{"compound": "Re adatom on Cu(110)", "method": "transition-state theory on r²SCAN+rVV10", "remark": "this method missed its lab check on barriers; the adatom is metastable, as it's lower once it enters or rearranges the surface; functionals disagree on its spin", "hopping rate per path in the second easiest direction at 25 °C [s⁻¹]": 3e-15, "hopping rate per path in the second easiest direction at 100 °C [s⁻¹]": 8.2e-10, "hopping rate per path in the second easiest direction at 250 °C [s⁻¹]": 0.0013, "hopping rate per path in the second easiest direction at 400 °C [s⁻¹]": 3.5}
{"compound": "single Pb adatom on clean InP(110)", "method": "transition-state theory on PBEsol with r²SCAN+rVV10's prefactor", "remark": "the same calculation in r2SCAN+rVV10 missed its lab check on barriers", "hopping rate per path in the second easiest direction at 25 °C [s⁻¹]": 0.00015, "hopping rate per path in the second easiest direction at 100 °C [s⁻¹]": 0.25, "hopping rate per path in the second easiest direction at 250 °C [s⁻¹]": 1200, "hopping rate per path in the second easiest direction at 400 °C [s⁻¹]": 120000}
{"compound": "single Bi atom adsorbed on the Cl-passivated Si(100)-2×1 surface with one Cl per dimer atom", "method": "transition-state theory on PBEsol with r²SCAN+rVV10's prefactor", "remark": "the same calculation in r2SCAN+rVV10 missed its lab check on barriers; the adatom is metastable, as it's lower once it enters or rearranges the surface; the prefactor is assumed, and may be tenfold off; only a scale, as the barrier is under 3 kT", "hopping rate per path in the second easiest direction at 25 °C [s⁻¹]": 6.2e+10, "hopping rate per path in the second easiest direction at 100 °C [s⁻¹]": 8.9e+10, "hopping rate per path in the second easiest direction at 250 °C [s⁻¹]": 1.3e+11, "hopping rate per path in the second easiest direction at 400 °C [s⁻¹]": 1.7e+11}
{"compound": "a single H adatom on bare GaN(10-10)", "method": "transition-state theory on r²SCAN+rVV10", "remark": "this method missed its lab check on barriers; the saddle lies beneath the surface", "hopping rate per path in the second easiest direction at 25 °C [s⁻¹]": 2.8e-24, "hopping rate per path in the second easiest direction at 100 °C [s⁻¹]": 6.8e-17, "hopping rate per path in the second easiest direction at 250 °C [s⁻¹]": 1.9e-08, "hopping rate per path in the second easiest direction at 400 °C [s⁻¹]": 0.00091}
{"compound": "single Cr adatom on clean NiAl(110)", "method": "transition-state theory on rev-vdW-DF2 with r²SCAN+rVV10's prefactor", "remark": "the same calculation in r2SCAN+rVV10 missed its lab check on barriers", "hopping rate per path in the second easiest direction at 25 °C [s⁻¹]": 450000, "hopping rate per path in the second easiest direction at 100 °C [s⁻¹]": 9.8e+06, "hopping rate per path in the second easiest direction at 250 °C [s⁻¹]": 3.3e+08, "hopping rate per path in the second easiest direction at 400 °C [s⁻¹]": 2.3e+09}
{"compound": "single N adatom on bare α-quartz SiO2(0001), closed by siloxane bridges", "method": "transition-state theory on r²SCAN+rVV10", "remark": "this method missed its lab check on barriers; the search for paths was incomplete; the adatom is metastable, as it's lower once it enters or rearranges the surface; the prefactor is assumed, and may be tenfold off; only a scale, as the barrier is under 3 kT", "hopping rate per path in the second easiest direction at 25 °C [s⁻¹]": 3.1e+12, "hopping rate per path in the second easiest direction at 100 °C [s⁻¹]": 4.4e+12, "hopping rate per path in the second easiest direction at 250 °C [s⁻¹]": 7.3e+12, "hopping rate per path in the second easiest direction at 400 °C [s⁻¹]": 1e+13}
{"compound": "Sb adatom on Mo(211)", "method": "transition-state theory on PBEsol with r²SCAN+rVV10's prefactor", "remark": "the same calculation in r2SCAN+rVV10 missed its lab check on barriers", "hopping rate per path in the second easiest direction at 25 °C [s⁻¹]": 1.3e-15, "hopping rate per path in the second easiest direction at 100 °C [s⁻¹]": 3.7e-10, "hopping rate per path in the second easiest direction at 250 °C [s⁻¹]": 0.00061, "hopping rate per path in the second easiest direction at 400 °C [s⁻¹]": 1.7}
{"compound": "isolated In atom adsorbed on the bare (101) facet of anatase TiO2", "method": "transition-state theory on rev-vdW-DF2 with r²SCAN+rVV10's prefactor", "remark": "the same calculation in r2SCAN+rVV10 missed its lab check on barriers", "hopping rate per path in the second easiest direction at 25 °C [s⁻¹]": 0.18, "hopping rate per path in the second easiest direction at 100 °C [s⁻¹]": 81, "hopping rate per path in the second easiest direction at 250 °C [s⁻¹]": 86000, "hopping rate per path in the second easiest direction at 400 °C [s⁻¹]": 4.1e+06}
{"compound": "Sb adatom on W(211)", "method": "transition-state theory on r²SCAN+rVV10 with PBEsol's prefactor", "remark": "this method missed its lab check on barriers; the program warned about an electronic state; the slab's magnetism may be an artefact", "hopping rate per path in the second easiest direction at 25 °C [s⁻¹]": 1.9e-12, "hopping rate per path in the second easiest direction at 100 °C [s⁻¹]": 1.2e-07, "hopping rate per path in the second easiest direction at 250 °C [s⁻¹]": 0.038, "hopping rate per path in the second easiest direction at 400 °C [s⁻¹]": 41}